## ferroelectric LN, vanadium at the Nb position
DD-RSH-CAM results
remark: this method missed its lab check on levels
spectral width of the emission at T = 300 K (h⁺ capture, initial q = -1): 0.84 eV

## MgZn₃Se₄ (P-43m, no. 215), Fe at the Mg position, an ordered alloy
DD-RSH-CAM results
remark: this method missed its lab check on levels
photoluminescence linewidth at 300 K for recombination of a conduction-band electron with the defect in charge state +1: 0.31 eV

## Zn4SeS3 (P-43m), Sn on S's site, an ordered alloy
DD-RSH-CAM results
photoluminescence linewidth at 300 K for recombination of a conduction-band electron with the defect in charge state +1: 0.42 eV

## zinc-blende ZnS (F-43m, no. 216), Nb at the Zn position
DD-RSH-CAM results
photoluminescence linewidth at 300 K for recombination of a conduction-band electron with the defect in charge state +2: 0.36 eV